Simulation summary

Q: What does LAK with a full core hole on r²SCAN geometries give for an O atom (neighbours Zn at 1.98 Å (which has 4 O), In at 2.20 Å (6 O), In at 2.26 Å (5 O), Zn at 2.27 Å (5 O)) in amorphous indium zinc oxide with an atomic In:Zn ratio of 2:1 (defect-free, melt-quenched sample 4, broadened by 1 eV, energy scale aligned to the experimental peak of ZnO) (remark: not checked against measurements; a learned potential made the glass)?
A: The peak cross-section of the O K-edge absorption (1st of 3 peaks) is 1.20 Mb, the peak cross-section of the O K-edge absorption (2nd of 3 peaks) is 0.72 Mb and the peak cross-section of the O K-edge absorption (3rd of 3 peaks) is 0.33 Mb.

Q: What does harmonic transition-state theory on RPBE//rev-vdW-DF2 give for Al(CH3)2Cl* dissociation to Al(CH3)2* and Cl* on the Al/Ni-terminated NiAl(110) surface with 22.4 preadsorbed Ni atoms per nm² (simulation cell of 0.94 nm² in the surface plane) (remark: the surface itself rearranges; the program warned about an electronic state; the layer rearranges into a higher form than its reference, and a lower one may exist)?
A: The log10 of the forward rate constant in s⁻¹ (200 °C) is 4.5, the log10 of the forward rate constant in s⁻¹ (300 °C) is 6.1 and the log10 of the forward rate constant in s⁻¹ (400 °C) is 7.1.

Q: What does LAK on r²SCAN geometries give for an H atom (neighbours In at 1.92 Å (which has 5 O), Zn at 1.92 Å (4 O); nearest O at 2.45 and 2.80 Å) at an O vacancy holding one H (charge +1; as H on metal; the missing O was bonded to 3 In and 1 Zn; nearest metals In at 2.0 Å, Zn at 2.0 Å, In at 2.3 Å, In at 2.4 Å and Ga at 3.2 Å) in amorphous mixed oxide of indium, gallium and zinc in the atomic proportions 2:1:1 (remark: such values missed their lab check, which had only other elements; a learned potential made the glass)?
A: The quadrupole coupling C_Q of ²H is 0.045 MHz and the field-gradient asymmetry η is 0.19.

Q: What does PBE0-D3(BJ)/SMD//B3LYP-D4 give for aqueous-phase Si–O bond scission in the SiO2 cluster model Si(OSiH3)3-OSiH3 by HO2⁻ without O–O cleavage in the anion (plus 3 explicit H2O, etchant conc. 1 M, proceeding associatively) (remark: this method missed its lab check)?
A: The Gibbs energy barrier at 25 °C (largest rise from the reactants or any minimum reached first) is 60.0 kJ/mol and the log10 of the Eyring rate per bond in s⁻¹ (25 °C, 1 mol/L of etchant) is 2.3.

Q: What does DD-PBE0 on HSE06 geometries give for Mn substituting for La in A-lanthanum sesquioxide (q = 0, S = 2, approximate C1 symmetry)?
A: The net spin on all the La atoms is 0.02 electrons, the net spin on all the Mn atoms is 3.81 electrons and the net spin on all the O atoms is 0.17 electrons.

Q: What does PBEsol give for an isolated Co adatom on Ag(100) (remark: the same calculation in r2SCAN+rVV10 missed its lab check on metal adatoms)?
A: The adsorption energy from the free atom (negative if bound) is -3.153 eV.

Task: estimate the r²SCAN ΔSCF on r²SCAN+rVV10 geometries result for a C atom (bonded to H and 2 C, and to Ir of the surface; one of 4 alike) of intact adsorbed benzotriazole on bare (111)-oriented iridium surface (0.98 nm⁻² coverage) (remark: not checked against measurements).
Answer: core-level C 1s binding-energy shift (relative to C bonded to H and 2 C in gaseous benzotriazole, a mean over 4 such atoms, after adding the adsorbate-free surface's work function) -0.67 eV, initial-state part of the C 1s shift (relative to C bonded to H and 2 C in gaseous benzotriazole, a mean over 4 such atoms, after adding the adsorbate-free surface's work function) 1.99 eV and final-state (screening) part of the C 1s shift (relative to C bonded to H and 2 C in gaseous benzotriazole, a mean over 4 such atoms, after adding the adsorbate-free surface's work function) -2.66 eV

Task: estimate the DD-PBE0 on HSE06 geometries result for a Ge–Zr defect pair (Ge_Al–Zr_Al) in wurtzite aluminium nitride [P63mc] (charge +1, spin 1/2, about Cs symmetry, nucleus: Al with 4 N at 1.85 to 1.90 Å, 3.2 Å from the atom with the most spin, mean of 2 alike) (remark: this charge is never the stable one; the sign means little, as η is near 1).
Answer: quadrupole coupling eQVzz/h of ²⁷Al 2.75 MHz

Q: What does PBEsol give for the band of the Hf-O stretch of OH bonded to two Hf (mixed with the Hf-F stretch of F bonded to Hf and W; the higher in wavenumber of 2 such; one mode per cell) at the reacting site after the step O-H* + WF6 → O-WF5* + HF on OH-covered monoclinic HfO2(-111) (2.3 terminal OH nm⁻², 2.3 bridging OH nm⁻²) (lateral cell size 1.3 nm²) (remark: such values missed their lab check in r2SCAN+rVV10; other bonds also changed, which the equation doesn't show; the product may have lower forms; less sure, as it couples to atoms that were held)?
A: The harmonic wavenumber is 510 cm-1.

Task: estimate the HSE06 ΔSCF on r²SCAN geometries result for a Sc–H defect pair (Sc_Si–H_i) in 4H-carborundum (4H polytype, charge 0, on the Si site with 4 C at 1.88 to 1.89 Å, atom: C with 3 Si at 1.83 to 1.84 Å and 1 Sc at 2.11 Å, 2.1 Å from the defect) (remark: such values missed their lab check).
Answer: core-level C 1s binding-energy shift (relative to the same site in the perfect crystal) -0.94 eV and core-level C 1s binding-energy shift (relative to the mean over C's sites in the perfect crystal) -0.96 eV

Task: estimate the r²SCAN+rVV10//rev-vdW-DF2 result for the elementary step cyclo[C(CH2CH3)(SiI)CHCHCHCH]* → (EtCp)* + SiI* on Ni/Si-terminated (010) NiSi in the b < a < c axis convention (remark: the same calculation in rev-vdW-DF2 missed its lab check).
Answer: activation barrier from the adsorbed reactant 1.35 eV

Task: estimate the r²SCAN+rVV10 result for the reaction GeH4(g) → GeH3* + H* (dissociative adsorption; GeH3 goes to the Ga atom and H to the As atom) at two bonded surface atoms (bare Ga and bare As) on clean GaAs(110) surface (1.35 nm² slab cell).
Answer: Bader charge of the reacting As atom at the transition state -0.53 e, Bader charge of the reacting Ga atom at the transition state 0.68 e, Bader charge of the reacting Ge atom at the transition state 0.94 e and Bader charge of the reacting H atom at the transition state -0.21 e